## CoNiCu3 (space group Imm2)
PET-OMat-S (machine-learned potential) results
remark: without LO-TO splitting
highest zone-center phonon frequency: 263 cm⁻¹

## YNiIn (space group #189), biaxially strained by +2% in the (10-10) plane
WC results
density of states within about 0.2 eV of the Fermi level: 0.822 states/eV per atom

## Ag2PtF6 (space group #164)
PBEsol results
mean electron effective mass: 1.16 electron masses

## Cu2HgSiSe4 (space group #121)
PBEsol results
formation energy: -0.28 eV per atom

## Pt3Cu5 (space group P4mm)
WC results
computed band gap: 0.00 eV

## Ba2NiO2F2 (space group #139)
PBEsol results
formation energy: -2.54 eV per atom

## Zr2PtPd3Si4 (space group #115)
PBEsol results
bulk modulus: 174 GPa

## Sc3Rh2Pt (space group #123)
HISS results
elastic constant C11: 125.1 GPa
elastic constant C12: 228.4 GPa
elastic constant C13: 122.4 GPa
elastic constant C33: 212.0 GPa
elastic constant C44: 60.49 GPa

## Ti2MoAl3 (space group #65)
LAK results
remark: doubtful: it includes the strain energy of another functional's geometry
formation energy: -0.39 eV per atom

## BiTeF (space group #156)
r2SCAN+D3(BJ) results
onset of strong absorption (10 per μm): 2.270 eV
reflectance at 589 nm: 36.93 %
refractive index at 589 nm: 4.079
extinction coefficient at 589 nm: 0.270
refractive index at 193 nm: 0.748
extinction coefficient at 193 nm: 1.597

## TiRu2Ga (space group #225), same cell size and shape as TiCo2Ga
PBEsol results
elastic constant C44: 177.1 GPa
Poisson's ratio (Hill average): 0.345
longitudinal speed of sound in a polycrystal: 7.471 km/s
transverse speed of sound in a polycrystal: 3.630 km/s
elastic Debye temperature: 532.4 K

## Pd5PbGe (space group #123)
r2SCAN results
density of states within about 0.2 eV of the Fermi level: 0.147 states/eV per atom
shear modulus (Hill average): 53.32 GPa
Young's modulus (Hill average): 143.0 GPa
elastic constant C11: 204.3 GPa
elastic constant C12: 140.4 GPa
elastic constant C13: 112.6 GPa

## Ta2CoAg (space group #25)
r2SCAN results
density of states within about 0.2 eV of the Fermi level: 0.648 states/eV per atom
mean Fermi velocity: 4.323 10⁵ m/s
spin polarisation near the Fermi level: 4.24 %
largest spin moment on one atom: 1.657 μB

## GaIn4AsSb4 (space group #8)
HSE12s results
computed band gap: 0.30 eV

## Nb2NiPt (space group #10), ε_biax = +1.5% in the (001) plane, all other strains zero
CHGNet 0.3.0 (machine-learned potential) results
energy relative to the unstrained cell: 10.80 meV/atom
mean in-plane stress, positive in tension: 4.985 GPa

## CdAl2O4 (space group #74)
r2SCAN results
volume: 10.6 Å³ per atom

## Sr2Ni2CP2 (space group C2/m)
r2SCAN results
mean distance from the Ni site to its first shell of neighbours: 1.760 Å

## Pd2CuGa (space group #123)
HISS results
volume: 13.8 Å³ per atom

## NbFeAs (space group P-62m)
SevenNet-0 (machine-learned potential) results
remark: not the ground state
formation energy: -0.42 eV per atom

## chalcopyrite CuAlSe2 (space group #122)
PBEsol results
mean electron effective mass: 0.11 electron masses

## Si2ZrGeO8 (space group #121)
r2SCAN results
hole mass (harmonic mean over directions): 2.037 m_e

## PbIn2O4 (space group #227), same cell size and shape as CaIn2O4
HSEsol results
computed smallest direct gap: 3.250 eV

## NbTiIr6 (space group #187)
LDA results
density of states within about 0.2 eV of the Fermi level: 0.579 states/eV per atom

## Ga4Al3P6As (space group #160), biaxially strained by -0.5% in the (10-10) plane
r2SCAN results
computed smallest direct gap: 1.965 eV

## Sc2Ag (space group #139)
TPSS results
density of states within about 0.2 eV of the Fermi level: 1.892 states/eV per atom
mean Fermi velocity: 1.956 10⁵ m/s

## In4NAs3 (space group #156)
HSE06 results
density of states within about 0.2 eV of the Fermi level: 0.052 states/eV per atom

## MgV3N (space group Pm-3m), on the lattice of MgTi3N
HSE06 results
net magnetic moment: 1.09 μB per atom

## LaCu3P2 (space group P-3m1)
LDA results
remark: doubtful: it includes the strain energy of another functional's geometry
formation energy: -0.62 eV per atom

## Sr3Fe2PbO9 (space group #164)
PBEsol+DMFT results
largest lasting moment of a d shell in the paramagnet: 3.763 μB
largest instantaneous moment of a d shell: 3.922 μB

## Hf2SiGe (space group #26)
PBEsol results
volume: 17.3 Å³ per atom

## Cs4PtO4 (space group C2/m), -1.5% biaxial strain in the (001) plane
r2SCAN results
lattice constant a: 10.13 Å
lattice constant b: 6.613 Å
lattice constant c: 6.720 Å
density: 6.098 g/cm³
mean distance to the nearest neighbour: 2.383 Å
shortest distance from O to its first shell of neighbours: 1.945 Å

## Mo6NiGa (space group #200)
BEEF-vdW results
volume: 15.0 Å³ per atom